Compound & Space group & System & Functional & Remark & Result \\
\hline
(010)-oriented orthorhombic Al$_{3}$P$_{2}$As surface & Imm2 & film 11.8 angstroms in thickness & PBE & - & surface energy 0.89 J/m2 \\
(100)-oriented orthorhombic Cu$_{2}$GeSe$_{3}$ surface & Imm2 & film 8.0 angstroms in thickness & PBEsol & - & mean distance to the nearest neighbour 2.348 Å; distance between the film's outermost nuclei 6.503 Å; shortest distance between two atoms 2.316 Å \\
trigonal Si$_{3}$Sn$_{2}$C & P321 & - & SevenNet-l3i5 (machine-learned potential) & - & transverse speed of sound in a polycrystal 2.145 km/s; elastic Debye temperature 260.9 K \\
monoclinic Pb$_{4}$O$_{2}$SeTe & P2/m & - & PBE & - & energy of formation -0.59 eV/atom \\
(11-20)-oriented trigonal AlBNP surface & P3m1 & film 9.5 angstroms in thickness & PET-OMAD-S (machine-learned potential) & - & surface energy 1.44 J/m2 \\
(001)-oriented rock-salt AlAs surface & Fm-3m & film 15.8 angstroms in thickness & PBEsol & - & work function 4.73 eV \\
monoclinic ordered Si$_{0.75}$Ge$_{0.25}$O$_{2}$ & P2 & - & SevenNet-0+D3(BJ) (machine-learned potential) & - & energy of formation -2.45 eV/atom \\
(11-20)-oriented trigonal MgCdZnO$_{3}$ surface & P3m1 & film 8.3 angstroms in thickness & PBEsol & - & ionization energy 5.62 eV \\
trigonal TiSi$_{2}$TaC$_{4}$ & P3m1 & lead atom occupying a titanium lattice site, 1 out of 4 & r2SCAN & doubtful: it includes the strain energy of another functional's geometry & substitution energy 4.75 eV \\
alpha-Ta & - & - & PBEsol & - & density of states within about 0.4 eV of the Fermi level 1.267 states/eV per atom \\
monoclinic ordered Hf$_{0.5}$Zr$_{0.5}$H$_{2}$ & C2/m & - & PBEsol & - & density of states within about 0.2 eV of the Fermi level 0.183 states/eV per atom \\
beta-Ge3N4 & P63/m & Al substituting for Ge, 1 in 12 & PBE & - & lattice constant a 8.148 Å; lattice constant c 3.102 Å; mean distance from the doped site to its 4 nearest neighbours 1.862 Å; change in volume per atom 0.305 % \\